Relaxed structures from a DFT study of these cases:
- a single Ru adatom on bare GaN(10-10)
- a 2-atom Ru cluster on bare GaN(10-10)
- a 3-atom Ru cluster on bare GaN(10-10)
- a 4-atom Ru cluster on bare GaN(10-10)
- a 5-atom Ru cluster on bare GaN(10-10)
- a 6-atom Ru cluster on bare GaN(10-10)

They can include metastable forms and reference structures, such as a clean host or a free molecule. Learned potentials proposed many of the starting structures, and made any amorphous part.

A slab (Ga48N48Ru4), relaxed in r2SCAN+rVV10 with the first 48 atoms held:
100
Lattice="10.8451 0 0 -4.9375 9.0948 0 0 0 27.6" pbc="T T F"
N 8.517 0.959 2
N 0.464 2.475 2
N 3.256 3.991 2
N 6.048 5.507 2
N -2.005 7.022 2
N 0.787 8.538 2
Ga 1.319 0.9 2.248
Ga 4.111 2.416 2.248
Ga 6.903 3.932 2.248
Ga -1.15 5.448 2.248
Ga 1.642 6.964 2.248
Ga 4.434 8.479 2.248
Ga 6.825 0.746 2.797
Ga -1.228 2.262 2.797
Ga 1.564 3.778 2.797
Ga 4.356 5.293 2.797
Ga -3.697 6.809 2.797
Ga -0.904 8.325 2.797
N 3.105 0.939 2.882
N 5.898 2.455 2.882
N -2.156 3.97 2.882
N 0.637 5.486 2.882
N 3.429 7.002 2.882
N -4.624 8.518 2.882
N 7.118 0.207 4.729
N -0.935 1.723 4.729
N 1.857 3.238 4.729
N 4.649 4.754 4.729
N -3.404 6.27 4.729
N -0.612 7.786 4.729
Ga -0.011 0.02 4.779
Ga 2.781 1.536 4.779
Ga 5.573 3.052 4.779
Ga -2.48 4.567 4.779
Ga 0.312 6.083 4.779
Ga 3.105 7.599 4.779
N 1.699 0.199 5.649
Ga 8.215 1.514 5.622
N 4.491 1.715 5.649
Ga 0.162 3.03 5.622
N 7.284 3.231 5.649
Ga 2.955 4.546 5.622
N -0.77 4.747 5.649
Ga 5.747 6.062 5.622
N 2.023 6.263 5.649
Ga -2.306 7.578 5.622
N 4.815 7.778 5.649
Ga 0.486 9.093 5.622
Ga 1.383 0.77 7.488
N 8.529 0.969 7.493
Ga 4.185 2.291 7.488
N 0.467 2.48 7.473
Ga 6.979 3.791 7.508
N 3.251 3.991 7.473
Ga -1.075 5.297 7.507
N 6.032 5.501 7.492
Ga 1.728 6.818 7.507
N -2.011 7.017 7.479
Ga 4.51 8.339 7.508
N 0.796 8.54 7.478
Ga -0.909 8.336 8.338
Ga 6.819 0.771 8.356
N 3.101 0.947 8.37
Ga -1.216 2.309 8.393
N 5.871 2.47 8.415
Ga 1.54 3.823 8.387
N 8.667 3.993 8.403
Ga 4.31 5.309 8.394
N 0.617 5.522 8.378
Ga 7.129 6.828 8.353
N 3.422 7.033 8.402
N -4.624 8.548 8.414
Ga 2.763 1.566 10.177
N 1.861 3.233 10.189
N -0.588 7.746 10.221
N 7.146 0.179 10.254
N -0.899 1.724 10.274
Ga 5.621 3.078 10.292
Ga -2.432 4.513 10.335
N 4.629 4.724 10.272
Ga 0.36 5.997 10.31
N 7.449 6.232 10.252
Ga 3.125 7.528 10.335
Ga 5.85 9.089 10.293
Ga 8.165 1.656 10.884
Ga 5.655 6.181 10.883
Ga -2.319 7.61 10.929
Ga 5.411 0.018 10.954
N 1.726 0.166 11.098
N 4.503 1.674 11.098
N -0.767 4.749 11.115
N 2.019 6.261 11.113
Ga 0.179 3.129 11.216
N 7.28 3.222 11.151
Ga 2.866 4.586 11.231
N 4.825 7.776 11.151
Ru 3.856 1.863 12.937
Ru 1.868 0.829 12.957
Ru 0.865 2.777 13.603
Ru 2.86 3.796 13.595

A slab (Ga48N48Ru4, net moment 8 μB), relaxed in r2SCAN+rVV10 with the first 48 atoms held:
100
Lattice="10.8451 0 0 -4.9375 9.0948 0 0 0 27.6" pbc="T T F"
N 8.517 0.959 2
N 0.464 2.475 2
N 3.256 3.991 2
N 6.048 5.507 2
N -2.005 7.022 2
N 0.787 8.538 2
Ga 1.319 0.9 2.248
Ga 4.111 2.416 2.248
Ga 6.903 3.932 2.248
Ga -1.15 5.448 2.248
Ga 1.642 6.964 2.248
Ga 4.434 8.479 2.248
Ga 6.825 0.746 2.797
Ga -1.228 2.262 2.797
Ga 1.564 3.778 2.797
Ga 4.356 5.293 2.797
Ga -3.697 6.809 2.797
Ga -0.904 8.325 2.797
N 3.105 0.939 2.882
N 5.898 2.455 2.882
N -2.156 3.97 2.882
N 0.637 5.486 2.882
N 3.429 7.002 2.882
N -4.624 8.518 2.882
N 7.118 0.207 4.729
N -0.935 1.723 4.729
N 1.857 3.238 4.729
N 4.649 4.754 4.729
N -3.404 6.27 4.729
N -0.612 7.786 4.729
Ga -0.011 0.02 4.779
Ga 2.781 1.536 4.779
Ga 5.573 3.052 4.779
Ga -2.48 4.567 4.779
Ga 0.312 6.083 4.779
Ga 3.105 7.599 4.779
N 1.699 0.199 5.649
Ga 8.215 1.514 5.622
N 4.491 1.715 5.649
Ga 0.162 3.03 5.622
N 7.284 3.231 5.649
Ga 2.955 4.546 5.622
N -0.77 4.747 5.649
Ga 5.747 6.062 5.622
N 2.023 6.263 5.649
Ga -2.306 7.578 5.622
N 4.815 7.778 5.649
Ga 0.486 9.093 5.622
Ga 1.392 0.753 7.52
N 8.524 0.96 7.482
Ga 4.179 2.28 7.495
N 0.47 2.478 7.49
Ga 6.98 3.801 7.495
N 3.247 3.985 7.454
Ga -1.067 5.306 7.521
N 6.058 5.511 7.454
Ga 1.711 6.816 7.505
N -2.011 7.018 7.491
Ga 4.52 8.341 7.505
N 0.783 8.532 7.482
Ga 6.821 0.752 8.343
Ga 4.328 5.346 8.317
N 3.107 0.96 8.417
Ga -1.233 2.28 8.361
N 5.899 2.451 8.382
Ga 1.567 3.822 8.38
N 8.67 3.981 8.419
N 0.625 5.521 8.434
Ga 7.109 6.831 8.382
N 3.402 7.05 8.379
Ga -0.917 8.338 8.361
N 6.199 8.546 8.432
N 4.659 4.736 10.06
Ga 5.563 3.073 10.21
N 1.865 3.216 10.242
N -3.392 6.25 10.245
N 7.126 0.19 10.267
Ga 2.744 1.502 10.303
N 9.909 1.685 10.281
Ga -2.432 4.581 10.306
Ga 3.148 7.52 10.301
N -0.58 7.765 10.282
Ga 0.396 6.041 10.393
Ga 5.888 9.024 10.39
Ga 5.354 0.133 10.922
Ga 8.139 1.645 10.922
Ga 0.098 3.168 10.887
Ga -2.388 7.706 10.888
Ga 3.017 4.551 11.128
Ga 5.7 6.015 11.134
N 1.698 0.193 11.156
N 4.476 1.749 11.189
N 7.263 3.263 11.192
N -0.763 4.745 11.157
N 2.096 6.231 11.188
N 4.802 7.705 11.183
Ru 4.249 3.084 12.85
Ru 6.257 4.18 12.847
Ru 3.962 5.983 13.038
Ru 4.723 4.616 14.788

A slab (Ga48N48Ru4), relaxed in r2SCAN+rVV10 with the first 48 atoms held:
100
Lattice="10.8451 0 0 -4.9375 9.0948 0 0 0 27.6" pbc="T T F"
N 8.517 0.959 2
N 0.464 2.475 2
N 3.256 3.991 2
N 6.048 5.507 2
N -2.005 7.022 2
N 0.787 8.538 2
Ga 1.319 0.9 2.248
Ga 4.111 2.416 2.248
Ga 6.903 3.932 2.248
Ga -1.15 5.448 2.248
Ga 1.642 6.964 2.248
Ga 4.434 8.479 2.248
Ga 6.825 0.746 2.797
Ga -1.228 2.262 2.797
Ga 1.564 3.778 2.797
Ga 4.356 5.293 2.797
Ga -3.697 6.809 2.797
Ga -0.904 8.325 2.797
N 3.105 0.939 2.882
N 5.898 2.455 2.882
N -2.156 3.97 2.882
N 0.637 5.486 2.882
N 3.429 7.002 2.882
N -4.624 8.518 2.882
N 7.118 0.207 4.729
N -0.935 1.723 4.729
N 1.857 3.238 4.729
N 4.649 4.754 4.729
N -3.404 6.27 4.729
N -0.612 7.786 4.729
Ga -0.011 0.02 4.779
Ga 2.781 1.536 4.779
Ga 5.573 3.052 4.779
Ga -2.48 4.567 4.779
Ga 0.312 6.083 4.779
Ga 3.105 7.599 4.779
N 1.699 0.199 5.649
Ga 8.215 1.514 5.622
N 4.491 1.715 5.649
Ga 0.162 3.03 5.622
N 7.284 3.231 5.649
Ga 2.955 4.546 5.622
N -0.77 4.747 5.649
Ga 5.747 6.062 5.622
N 2.023 6.263 5.649
Ga -2.306 7.578 5.622
N 4.815 7.778 5.649
Ga 0.486 9.093 5.622
Ga 1.402 0.754 7.505
N 8.503 0.956 7.492
Ga 4.188 2.267 7.505
N 0.465 2.45 7.455
Ga 6.954 3.781 7.51
N 3.276 3.977 7.456
Ga -1.109 5.324 7.473
N 6.058 5.516 7.492
Ga 1.724 6.861 7.473
N -2.008 7.05 7.481
Ga 4.533 8.354 7.511
N 0.766 8.555 7.48
Ga 1.543 3.815 8.291
N 0.632 5.495 8.251
Ga 6.786 0.745 8.412
Ga -1.225 2.281 8.365
N 8.673 3.969 8.358
Ga 4.339 5.302 8.364
Ga -3.675 6.842 8.412
N 3.438 7.016 8.36
N 3.087 0.973 8.471
N 5.845 2.466 8.48
Ga -0.911 8.337 8.459
N -4.606 8.569 8.481
N 1.763 3.405 10.136
Ga 0.404 5.919 10.101
N 7.175 0.117 10.233
Ga 2.688 1.706 10.22
Ga 8.328 4.415 10.237
N 7.484 6.173 10.233
Ga 3.251 7.547 10.24
N -0.523 7.626 10.173
N -0.947 1.771 10.262
N 4.616 4.789 10.262
Ga -0.02 0.062 10.365
Ga 5.546 3.083 10.362
Ga 8.11 1.599 10.883
Ga 5.732 6.198 10.883
N -0.863 4.874 11.095
N 1.97 6.404 11.096
Ga 0.096 3.191 11.21
N 7.238 3.174 11.17
Ga 2.855 4.684 11.2
N 4.888 7.787 11.17
Ga -1.878 6.853 11.346
Ga 0.855 8.35 11.347
N 1.578 0.671 11.456
N 4.165 2.078 11.453
Ru 4.487 0.726 12.789
Ru -2.388 8.756 12.78
Ru 1.289 1.892 12.988
Ru 3.289 2.974 12.991

A slab (Ga48N48Ru4, net moment 2 μB), relaxed in PBEsol with the first 48 atoms held:
100
Lattice="10.8451 0 0 -4.9375 9.0948 0 0 0 27.6" pbc="T T F"
N 8.517 0.959 2
N 0.464 2.475 2
N 3.256 3.991 2
N 6.048 5.507 2
N -2.005 7.022 2
N 0.787 8.538 2
Ga 1.319 0.9 2.248
Ga 4.111 2.416 2.248
Ga 6.903 3.932 2.248
Ga -1.15 5.448 2.248
Ga 1.642 6.964 2.248
Ga 4.434 8.479 2.248
Ga 6.825 0.746 2.797
Ga -1.228 2.262 2.797
Ga 1.564 3.778 2.797
Ga 4.356 5.293 2.797
Ga -3.697 6.809 2.797
Ga -0.904 8.325 2.797
N 3.105 0.939 2.882
N 5.898 2.455 2.882
N -2.156 3.97 2.882
N 0.637 5.486 2.882
N 3.429 7.002 2.882
N -4.624 8.518 2.882
N 7.118 0.207 4.729
N -0.935 1.723 4.729
N 1.857 3.238 4.729
N 4.649 4.754 4.729
N -3.404 6.27 4.729
N -0.612 7.786 4.729
Ga -0.011 0.02 4.779
Ga 2.781 1.536 4.779
Ga 5.573 3.052 4.779
Ga -2.48 4.567 4.779
Ga 0.312 6.083 4.779
Ga 3.105 7.599 4.779
N 1.699 0.199 5.649
Ga 8.215 1.514 5.622
N 4.491 1.715 5.649
Ga 0.162 3.03 5.622
N 7.284 3.231 5.649
Ga 2.955 4.546 5.622
N -0.77 4.747 5.649
Ga 5.747 6.062 5.622
N 2.023 6.263 5.649
Ga -2.306 7.578 5.622
N 4.815 7.778 5.649
Ga 0.486 9.093 5.622
Ga 1.382 0.769 7.489
N 8.527 0.969 7.498
Ga 4.186 2.292 7.489
N 0.466 2.48 7.477
Ga 6.979 3.792 7.511
N 3.25 3.992 7.477
Ga -1.075 5.299 7.511
N 6.034 5.503 7.498
Ga 1.727 6.82 7.511
N -2.01 7.018 7.483
Ga 4.51 8.339 7.511
N 0.794 8.54 7.482
Ga 6.815 0.767 8.37
N 3.102 0.945 8.369
Ga -1.217 2.309 8.401
N 5.871 2.471 8.421
Ga 1.539 3.825 8.393
N 8.668 3.995 8.412
Ga 4.311 5.31 8.401
N 0.617 5.523 8.387
Ga 7.135 6.829 8.369
N 3.42 7.034 8.412
Ga -0.908 8.332 8.357
N -4.624 8.549 8.421
Ga 2.764 1.567 10.169
N 1.859 3.234 10.198
N -0.588 7.742 10.235
N 7.141 0.174 10.268
N -0.899 1.725 10.285
Ga 5.627 3.082 10.295
Ga -2.429 4.511 10.346
N 4.628 4.725 10.285
Ga 0.36 5.995 10.321
N 7.455 6.233 10.268
Ga 3.124 7.526 10.346
Ga 5.842 9.087 10.295
Ga 8.159 1.656 10.888
Ga 5.658 6.187 10.888
Ga 5.412 0.002 11.01
Ga -2.303 7.59 11.007
N 1.724 0.172 11.102
N 4.501 1.679 11.102
N -0.765 4.747 11.137
N 2.02 6.258 11.136
Ga 0.18 3.122 11.24
N 7.279 3.224 11.171
Ga 2.868 4.581 11.24
N 4.823 7.779 11.171
Ru 1.922 0.794 12.918
Ru 3.871 1.85 12.918
Ru 0.889 2.677 13.599
Ru 2.857 3.744 13.599

A slab (Ga48N48Ru4), relaxed in rev-vdW-DF2 with the first 48 atoms held:
100
Lattice="10.8451 0 0 -4.9375 9.0948 0 0 0 27.6" pbc="T T F"
N 8.517 0.959 2
N 0.464 2.475 2
N 3.256 3.991 2
N 6.048 5.507 2
N -2.005 7.022 2
N 0.787 8.538 2
Ga 1.319 0.9 2.248
Ga 4.111 2.416 2.248
Ga 6.903 3.932 2.248
Ga -1.15 5.448 2.248
Ga 1.642 6.964 2.248
Ga 4.434 8.479 2.248
Ga 6.825 0.746 2.797
Ga -1.228 2.262 2.797
Ga 1.564 3.778 2.797
Ga 4.356 5.293 2.797
Ga -3.697 6.809 2.797
Ga -0.904 8.325 2.797
N 3.105 0.939 2.882
N 5.898 2.455 2.882
N -2.156 3.97 2.882
N 0.637 5.486 2.882
N 3.429 7.002 2.882
N -4.624 8.518 2.882
N 7.118 0.207 4.729
N -0.935 1.723 4.729
N 1.857 3.238 4.729
N 4.649 4.754 4.729
N -3.404 6.27 4.729
N -0.612 7.786 4.729
Ga -0.011 0.02 4.779
Ga 2.781 1.536 4.779
Ga 5.573 3.052 4.779
Ga -2.48 4.567 4.779
Ga 0.312 6.083 4.779
Ga 3.105 7.599 4.779
N 1.699 0.199 5.649
Ga 8.215 1.514 5.622
N 4.491 1.715 5.649
Ga 0.162 3.03 5.622
N 7.284 3.231 5.649
Ga 2.955 4.546 5.622
N -0.77 4.747 5.649
Ga 5.747 6.062 5.622
N 2.023 6.263 5.649
Ga -2.306 7.578 5.622
N 4.815 7.778 5.649
Ga 0.486 9.093 5.622
Ga 1.378 0.763 7.5
N 8.517 0.97 7.521
Ga 4.19 2.288 7.503
N 0.462 2.48 7.493
Ga 6.984 3.786 7.526
N 3.248 3.993 7.492
Ga -1.074 5.299 7.529
N 6.035 5.503 7.506
Ga 1.729 6.819 7.528
N -2.003 7.026 7.501
Ga 4.506 8.341 7.533
N 0.798 8.541 7.493
Ga 6.806 0.751 8.438
N 3.097 0.939 8.384
Ga -1.22 2.3 8.438
N 5.874 2.47 8.447
Ga 1.538 3.822 8.423
N 8.669 3.994 8.449
Ga 4.315 5.313 8.426
N 0.617 5.525 8.426
Ga 7.137 6.826 8.388
Ga -0.884 8.333 8.409
N 3.418 7.038 8.455
N -4.625 8.551 8.465
Ga 2.751 1.55 10.18
N 1.852 3.228 10.246
N 7.109 0.174 10.342
N -0.897 1.731 10.349
Ga 5.634 3.073 10.323
N 4.64 4.728 10.312
N 7.451 6.229 10.298
N -0.552 7.77 10.294
Ga -2.432 4.501 10.396
Ga 0.366 6.009 10.373
Ga 3.115 7.539 10.408
Ga 5.845 9.087 10.357
Ga 8.151 1.633 10.983
Ga 5.661 6.184 10.967
Ga -2.273 7.567 11.01
N 4.461 1.702 11.1
N 1.74 0.158 11.197
N 7.272 3.223 11.244
N -0.771 4.763 11.213
N 2.032 6.24 11.207
Ga 0.18 3.134 11.309
Ga 2.896 4.564 11.285
N 4.822 7.785 11.254
Ga 0.501 9.052 11.344
Ru 3.997 1.752 12.942
Ru 1.969 0.785 13.01
Ru 1.018 2.722 13.685
Ru 3.044 3.718 13.658

A slab (Ga48N48Ru4, net moment 4 μB), relaxed in PBEsol with the first 48 atoms held:
100
Lattice="10.8451 0 0 -4.9375 9.0948 0 0 0 27.6" pbc="T T F"
N 8.517 0.959 2
N 0.464 2.475 2
N 3.256 3.991 2
N 6.048 5.507 2
N -2.005 7.022 2
N 0.787 8.538 2
Ga 1.319 0.9 2.248
Ga 4.111 2.416 2.248
Ga 6.903 3.932 2.248
Ga -1.15 5.448 2.248
Ga 1.642 6.964 2.248
Ga 4.434 8.479 2.248
Ga 6.825 0.746 2.797
Ga -1.228 2.262 2.797
Ga 1.564 3.778 2.797
Ga 4.356 5.293 2.797
Ga -3.697 6.809 2.797
Ga -0.904 8.325 2.797
N 3.105 0.939 2.882
N 5.898 2.455 2.882
N -2.156 3.97 2.882
N 0.637 5.486 2.882
N 3.429 7.002 2.882
N -4.624 8.518 2.882
N 7.118 0.207 4.729
N -0.935 1.723 4.729
N 1.857 3.238 4.729
N 4.649 4.754 4.729
N -3.404 6.27 4.729
N -0.612 7.786 4.729
Ga -0.011 0.02 4.779
Ga 2.781 1.536 4.779
Ga 5.573 3.052 4.779
Ga -2.48 4.567 4.779
Ga 0.312 6.083 4.779
Ga 3.105 7.599 4.779
N 1.699 0.199 5.649
Ga 8.215 1.514 5.622
N 4.491 1.715 5.649
Ga 0.162 3.03 5.622
N 7.284 3.231 5.649
Ga 2.955 4.546 5.622
N -0.77 4.747 5.649
Ga 5.747 6.062 5.622
N 2.023 6.263 5.649
Ga -2.306 7.578 5.622
N 4.815 7.778 5.649
Ga 0.486 9.093 5.622
N 3.243 3.982 7.45
N 6.069 5.513 7.445
Ga 1.392 0.747 7.535
N 8.519 0.959 7.488
Ga 4.181 2.278 7.508
N 0.465 2.471 7.488
Ga 6.98 3.795 7.506
Ga -1.063 5.307 7.529
Ga 1.708 6.818 7.505
N -2.004 7.022 7.495
Ga 4.52 8.345 7.506
N 0.782 8.534 7.487
Ga 4.335 5.346 8.291
Ga 6.814 0.757 8.358
N 3.107 0.959 8.441
Ga -1.233 2.273 8.372
N 5.896 2.454 8.409
Ga 1.557 3.818 8.371
N 8.676 3.979 8.428
Ga 7.116 6.833 8.38
N 3.402 7.051 8.38
Ga -0.911 8.339 8.381
N 0.631 5.528 8.458
N 6.188 8.54 8.461
N 4.674 4.739 10.022
N 1.845 3.199 10.22
N -3.377 6.253 10.235
N 7.106 0.198 10.29
Ga 2.736 1.494 10.338
N 9.909 1.669 10.299
Ga 5.564 3.079 10.265
Ga -2.42 4.58 10.316
Ga 3.131 7.533 10.286
N -0.565 7.781 10.315
Ga 0.411 6.051 10.428
Ga 5.874 9.002 10.434
Ga 8.137 1.651 10.935
Ga 0.088 3.167 10.892
Ga -2.381 7.706 10.903
Ga 5.329 0.186 10.968
Ga 3.01 4.515 11.058
Ga 5.728 5.997 11.108
N 1.684 0.18 11.19
N 7.284 3.274 11.229
N -0.753 4.754 11.18
N 2.132 6.231 11.233
N 4.761 7.668 11.244
N 4.438 1.803 11.28
Ru 4.263 3.312 12.839
Ru 6.291 4.248 12.854
Ru 3.922 6.002 12.852
Ru 4.95 5.196 14.59

A slab (Ga48N48Ru4, net moment 2 μB), relaxed in rev-vdW-DF2 with the first 48 atoms held:
100
Lattice="10.8451 0 0 -4.9375 9.0948 0 0 0 27.6" pbc="T T F"
N 8.517 0.959 2
N 0.464 2.475 2
N 3.256 3.991 2
N 6.048 5.507 2
N -2.005 7.022 2
N 0.787 8.538 2
Ga 1.319 0.9 2.248
Ga 4.111 2.416 2.248
Ga 6.903 3.932 2.248
Ga -1.15 5.448 2.248
Ga 1.642 6.964 2.248
Ga 4.434 8.479 2.248
Ga 6.825 0.746 2.797
Ga -1.228 2.262 2.797
Ga 1.564 3.778 2.797
Ga 4.356 5.293 2.797
Ga -3.697 6.809 2.797
Ga -0.904 8.325 2.797
N 3.105 0.939 2.882
N 5.898 2.455 2.882
N -2.156 3.97 2.882
N 0.637 5.486 2.882
N 3.429 7.002 2.882
N -4.624 8.518 2.882
N 7.118 0.207 4.729
N -0.935 1.723 4.729
N 1.857 3.238 4.729
N 4.649 4.754 4.729
N -3.404 6.27 4.729
N -0.612 7.786 4.729
Ga -0.011 0.02 4.779
Ga 2.781 1.536 4.779
Ga 5.573 3.052 4.779
Ga -2.48 4.567 4.779
Ga 0.312 6.083 4.779
Ga 3.105 7.599 4.779
N 1.699 0.199 5.649
Ga 8.215 1.514 5.622
N 4.491 1.715 5.649
Ga 0.162 3.03 5.622
N 7.284 3.231 5.649
Ga 2.955 4.546 5.622
N -0.77 4.747 5.649
Ga 5.747 6.062 5.622
N 2.023 6.263 5.649
Ga -2.306 7.578 5.622
N 4.815 7.778 5.649
Ga 0.486 9.093 5.622
N 8.523 0.965 7.498
Ga 4.179 2.274 7.523
N 0.468 2.481 7.511
Ga 6.985 3.798 7.523
N 3.243 3.982 7.468
N 6.063 5.513 7.466
Ga 1.698 6.811 7.511
N -2.013 7.019 7.512
Ga 4.532 8.351 7.508
N 0.78 8.536 7.501
Ga 1.393 0.75 7.551
Ga -1.063 5.303 7.555
Ga 6.815 0.769 8.378
Ga -1.233 2.278 8.414
N 5.893 2.465 8.438
Ga 1.573 3.813 8.432
Ga 4.346 5.317 8.351
Ga 7.113 6.819 8.435
N 3.414 7.035 8.37
Ga -0.918 8.335 8.411
N 3.103 0.96 8.475
N 8.669 3.985 8.481
N 0.635 5.527 8.502
N 6.189 8.541 8.495
N 4.663 4.741 10.111
Ga 3.134 7.55 10.214
N 7.126 0.192 10.287
N 9.913 1.683 10.336
Ga 5.565 3.062 10.308
N 1.876 3.224 10.305
N 7.43 6.248 10.311
N -0.585 7.755 10.344
Ga 2.753 1.495 10.389
Ga -2.434 4.573 10.395
Ga 0.385 6.044 10.476
Ga 5.893 9.035 10.458
Ga 5.369 0.109 11.032
Ga 0.111 3.158 10.99
Ga -2.393 7.689 10.995
Ga 8.163 1.597 11.095
N 1.688 0.189 11.264
N 4.477 1.726 11.308
N 7.275 3.247 11.334
Ga 3.066 4.529 11.253
N -0.756 4.747 11.269
Ga 5.696 5.955 11.295
N 2.135 6.27 11.262
N 4.74 7.726 11.291
Ru 3.635 6.64 12.765
Ru 4.272 3.154 12.936
Ru 6.242 4.149 12.889
Ru 3.889 5.124 14.25

A slab (Ga48N48Ru5), relaxed in r2SCAN+rVV10 with the first 48 atoms held:
101
Lattice="10.8451 0 0 -4.9375 9.0948 0 0 0 27.6" pbc="T T F"
N 8.517 0.959 2
N 0.464 2.475 2
N 3.256 3.991 2
N 6.048 5.507 2
N -2.005 7.022 2
N 0.787 8.538 2
Ga 1.319 0.9 2.248
Ga 4.111 2.416 2.248
Ga 6.903 3.932 2.248
Ga -1.15 5.448 2.248
Ga 1.642 6.964 2.248
Ga 4.434 8.479 2.248
Ga 6.825 0.746 2.797
Ga -1.228 2.262 2.797
Ga 1.564 3.778 2.797
Ga 4.356 5.293 2.797
Ga -3.697 6.809 2.797
Ga -0.904 8.325 2.797
N 3.105 0.939 2.882
N 5.898 2.455 2.882
N -2.156 3.97 2.882
N 0.637 5.486 2.882
N 3.429 7.002 2.882
N -4.624 8.518 2.882
N 7.118 0.207 4.729
N -0.935 1.723 4.729
N 1.857 3.238 4.729
N 4.649 4.754 4.729
N -3.404 6.27 4.729
N -0.612 7.786 4.729
Ga -0.011 0.02 4.779
Ga 2.781 1.536 4.779
Ga 5.573 3.052 4.779
Ga -2.48 4.567 4.779
Ga 0.312 6.083 4.779
Ga 3.105 7.599 4.779
N 1.699 0.199 5.649
Ga 8.215 1.514 5.622
N 4.491 1.715 5.649
Ga 0.162 3.03 5.622
N 7.284 3.231 5.649
Ga 2.955 4.546 5.622
N -0.77 4.747 5.649
Ga 5.747 6.062 5.622
N 2.023 6.263 5.649
Ga -2.306 7.578 5.622
N 4.815 7.778 5.649
Ga 0.486 9.093 5.622
N 8.531 0.963 7.442
N 0.777 8.528 7.443
Ga 1.402 0.757 7.521
Ga 4.187 2.275 7.516
N 0.472 2.476 7.478
Ga 6.98 3.791 7.516
N 3.259 3.989 7.488
Ga -1.075 5.3 7.521
N 6.048 5.503 7.488
Ga 1.719 6.824 7.504
N -2.011 7.016 7.478
Ga 4.51 8.339 7.504
Ga 6.795 0.802 8.284
Ga 9.594 2.29 8.348
Ga -0.915 8.36 8.348
N 3.097 0.975 8.435
N 5.869 2.507 8.432
Ga 1.561 3.791 8.367
N 8.663 3.997 8.436
Ga 4.355 5.296 8.373
N 0.641 5.501 8.419
Ga 7.139 6.82 8.367
N 3.431 6.997 8.412
N 6.205 8.522 8.419
N 7.129 0.188 10.016
N -0.887 1.703 10.177
N -0.622 7.735 10.176
Ga 0.042 0.022 10.312
N 1.896 3.229 10.294
N 4.657 4.74 10.318
Ga 0.283 6.04 10.312
N 7.427 6.233 10.294
Ga 3.094 7.618 10.263
Ga 2.85 1.494 10.389
Ga 5.619 2.965 10.397
Ga 8.362 4.486 10.39
Ga 0.082 3.152 10.886
Ga -2.363 7.712 10.886
Ga 8.221 1.433 11.014
Ga 2.87 4.708 10.96
Ga 5.657 6.223 10.958
Ga 0.552 9.045 11.013
N 1.712 0.192 11.159
N 4.535 1.654 11.249
N -0.771 4.733 11.159
N 1.984 6.323 11.242
N 4.784 7.844 11.242
N 7.308 3.161 11.251
Ru 1.721 7.802 12.887
Ru 3.688 8.873 12.888
Ru 5.394 0.874 13.227
Ru 7.491 2.017 13.225
Ru 7.046 0.333 14.883

A slab (Ga48N48Ru5, net moment 2 μB), relaxed in r2SCAN+rVV10 with the first 48 atoms held:
101
Lattice="10.8451 0 0 -4.9375 9.0948 0 0 0 27.6" pbc="T T F"
N 8.517 0.959 2
N 0.464 2.475 2
N 3.256 3.991 2
N 6.048 5.507 2
N -2.005 7.022 2
N 0.787 8.538 2
Ga 1.319 0.9 2.248
Ga 4.111 2.416 2.248
Ga 6.903 3.932 2.248
Ga -1.15 5.448 2.248
Ga 1.642 6.964 2.248
Ga 4.434 8.479 2.248
Ga 6.825 0.746 2.797
Ga -1.228 2.262 2.797
Ga 1.564 3.778 2.797
Ga 4.356 5.293 2.797
Ga -3.697 6.809 2.797
Ga -0.904 8.325 2.797
N 3.105 0.939 2.882
N 5.898 2.455 2.882
N -2.156 3.97 2.882
N 0.637 5.486 2.882
N 3.429 7.002 2.882
N -4.624 8.518 2.882
N 7.118 0.207 4.729
N -0.935 1.723 4.729
N 1.857 3.238 4.729
N 4.649 4.754 4.729
N -3.404 6.27 4.729
N -0.612 7.786 4.729
Ga -0.011 0.02 4.779
Ga 2.781 1.536 4.779
Ga 5.573 3.052 4.779
Ga -2.48 4.567 4.779
Ga 0.312 6.083 4.779
Ga 3.105 7.599 4.779
N 1.699 0.199 5.649
Ga 8.215 1.514 5.622
N 4.491 1.715 5.649
Ga 0.162 3.03 5.622
N 7.284 3.231 5.649
Ga 2.955 4.546 5.622
N -0.77 4.747 5.649
Ga 5.747 6.062 5.622
N 2.023 6.263 5.649
Ga -2.306 7.578 5.622
N 4.815 7.778 5.649
Ga 0.486 9.093 5.622
Ga 1.371 0.762 7.47
N 8.51 0.965 7.509
Ga 4.198 2.297 7.47
N 0.457 2.476 7.476
Ga 6.987 3.8 7.506
N 3.258 3.997 7.476
Ga -1.078 5.305 7.508
N 6.046 5.515 7.509
Ga 1.722 6.825 7.508
N -2.011 7.017 7.471
Ga 4.499 8.337 7.506
N 0.795 8.54 7.471
N 3.103 0.942 8.301
Ga 6.796 0.746 8.405
Ga -1.233 2.31 8.393
N 5.882 2.472 8.4
Ga 1.537 3.828 8.365
N 8.669 4.004 8.423
Ga 4.319 5.324 8.393
N 0.62 5.517 8.379
Ga -3.68 6.834 8.405
N 3.411 7.037 8.422
Ga -0.904 8.324 8.356
N -4.631 8.54 8.4
Ga 2.762 1.57 10.06
Ga 5.65 3.097 10.248
N 1.861 3.233 10.174
N -0.584 7.735 10.165
Ga 5.817 9.075 10.248
N 7.088 0.158 10.319
N -0.923 1.715 10.278
N 4.65 4.74 10.277
Ga 0.356 6.002 10.303
N -3.347 6.268 10.32
Ga -2.428 4.525 10.365
Ga 3.111 7.532 10.364
Ga 8.132 1.631 10.896
Ga 5.695 6.196 10.897
N 1.714 0.191 10.966
N 4.49 1.698 10.965
N -0.743 4.727 11.148
N 2.023 6.228 11.146
Ga 0.184 3.095 11.195
N 7.28 3.22 11.165
Ga 2.89 4.564 11.195
Ga -2.187 7.561 11.199
N 4.824 7.775 11.163
Ga 0.436 8.985 11.199
Ru 1.958 0.603 12.781
Ru 4.011 1.716 12.78
Ru -1.001 8.502 13.41
Ru 0.972 2.486 13.559
Ru 2.969 3.568 13.559
